First-principles data

* HfSnO4 in I41md, tetragonal, (110)-oriented surface, 4.8 Å thick: r²SCAN electron affinity χ 5.1 eV
* Mo2WS6 in Cm, monoclinic, two-dimensional crystal, 2-layer: PW91 (remark: doubtful) electron affinity χ 4.3 eV
* K2NiF4-type rubidium tetrachlorocadmate, (100)-oriented surface, 13.0 Å thick: PBE electron affinity χ 3.0 eV
* alpha-gallium oxide in R-3c, rhombohedral, (0001)-oriented surface, 9.1 Å thick: PBE electron affinity χ 4.2 eV [experiment: Ga2O3 (β): electron affinity 4 eV (bulk)]
* GaInN2, thin film exposing the (010) face, thickness: approx. 12 Å, indexing: ordered cell, substitution: Sc for outermost In: LDA electron affinity χ 2.8 eV
* AlGa4P2As3 in I-4m2, tetragonal, (100)-oriented surface, 7.9 Å thick: r²SCAN electron affinity χ 4.0 eV
* alpha-cristobalite silica in P41212, tetragonal, (001)-oriented surface, 5.3 Å thick: PW91 electron affinity χ 4.5 eV [experiment: SiO2 (amorphous): electron affinity 0.9 eV (298 K)]
* Al6SbP2As3 in P31m, trigonal, (10-10)-oriented surface, 6.0 Å thick: HSE06@PBE electron affinity χ 4.2 eV
* SnGeS2Se2 in Pm, monoclinic, two-dimensional crystal, layer count 1: PBE+D3(BJ) (remark: doubtful) electron affinity χ 5.4 eV
* PtSn2S2Se4 in Cm, monoclinic, two-dimensional crystal, layer count 1: PBE electron affinity χ 4.6 eV
* gallium(II) sulfide (GaS), two-dimensional crystal: PBE electron affinity χ 3.9 eV
* InN in F-43m, (110) surface, 8.8 Å film: PBE electron affinity χ 4.7 eV [experiment: InN (P63mc): electron affinity 5.7 eV]
* zincblende indium phosphide in F-43m, cubic, (110)-oriented surface, 4.2 Å thick: HSE06@PBE electron affinity χ 3.4 eV [experiment: electron affinity 4.38 eV (single crystal, (110) face, photoelectric threshold minus gap)]
* W2S3Se in Pmn21, orthorhombic, two-dimensional crystal, 3-layer: HSE06 (remark: doubtful) electron affinity χ 4.5 eV
* wurtzite gallium phosphide, (11-20)-oriented surface, 15.3 Å thick: optB88-vdW electron affinity χ 4.0 eV [experiment: GaP (cubic, F-43m): electron affinity 4 eV]
* zincblende gallium nitride, (110)-oriented surface, 4.8 Å thick: HSE06@PBE electron affinity χ 4.0 eV [experiment: GaN (P63mc): electron affinity 4 eV]
* MgZn3O4 in R3m, (11-20) surface, 4.8 Å film: PBE electron affinity χ 3.8 eV
* α-quartz germanium dioxide in P3221, trigonal, (0001)-oriented surface, 5.7 Å thick: PBEsol electron affinity χ 6.1 eV
* In5PAs4 in I-4, (100) surface, 19.1 Å film: rev-vdW-DF2 electron affinity χ 4.0 eV
* PtSnSeS3, two-dimensional crystal: PBE electron affinity χ 4.7 eV
* MgSr2H6, thin film exposing the (10-10) face, thickness: approx. 9 Å, indexing: ordered cell: HSE06@PBE electron affinity χ 1.1 eV
* AlGaNP in P3m1, trigonal, (11-20)-oriented surface, 5.3 Å thick: LDA electron affinity χ 4.8 eV
* AlGaInAs3 in P3m1, trigonal, (11-20)-oriented surface, 6.2 Å thick: HSE06 electron affinity χ 4.5 eV
* In2SeS in R3m, rhombohedral, two-dimensional crystal, 4-layer: r²SCAN (remark: doubtful) electron affinity χ 4.9 eV
* BiSnSbTe4, two-dimensional crystal: HSE06@PBE electron affinity χ 4.3 eV
* monoclinic sodium hydroxide, (010)-oriented surface, 8.4 Å thick: r²SCAN electron affinity χ 1.1 eV
* BiSb3SeTe5 in Cm, monoclinic, (010)-oriented surface, 6.4 Å thick: r2SCAN+D3(BJ) electron affinity χ 4.7 eV
* MgPbSSe in R3m, rhombohedral, (11-20)-oriented surface, 4.0 Å thick: HSE06@PBE electron affinity χ 2.5 eV
* Pb2SeTe in P4mm, tetragonal, (110)-oriented surface, 9.5 Å thick: r²SCAN electron affinity χ 3.9 eV
* Ga2SeS in R3m, rhombohedral, two-dimensional crystal, 2-layer: PBE+D3(BJ) (remark: doubtful) electron affinity χ 4.3 eV
* thallium arsenic selenide (Tl3AsSe3) in R3m, rhombohedral, (11-20)-oriented surface, 4.9 Å thick: WC electron affinity χ 2.7 eV
* zirconium dichloride (ZrCl2), two-dimensional crystal: PBE electron affinity χ 3.0 eV